Computed values

- amorphous InGaZnO4, Ga atom (bonded to 4 O at 1.80 to 1.91 Å), defect-free, quenched sample 2: r²SCAN with semicore states (remark: such values missed their lab check; a learned potential made the glass) NQCC C_Q for Ga-71 30.0 MHz